DFT results

Calculations on SiPh(OMe)3 adsorbed on Si(100)-(2×1), with one Cl on each dimer atom (molecularly adsorbed at 0.42 per nm²) with ωB97M-V//r2SCAN+rVV10 (remark: not checked against measurements) yield an adsorbate binding energy Eb (more negative = stronger binding) of -0.64 eV.
With ωB97M-V//r2SCAN+rVV10, we obtain for (2,4-dimethylpentadienyl)(ethylcyclopentadienyl)ruthenium adsorbed on amorphous Si2N2O with 1.7 NH2, 3.4 OH and 3.4 NH per nm² (molecularly adsorbed at 0.85 per nm²) (remark: not checked against measurements; one small patch, and a learned potential made the glass; the surface is metastable, as it has a lower form) an adsorbate binding energy Eb (more negative = stronger binding) of -1.07 eV.